Simulation summary

Compound  Symmetry  Case  Theory  Remark  Substitution energy [eV]
wurtzite GaAs  P63mc  S substituting for As, 1 in 24  LDA  doubtful: it includes the strain energy of another functional's geometry  -0.06
tetragonal La4SnSb2  No. 122  Sn-site Ga (Ga_Sn), 1 out of 4  HSE06  -  0.82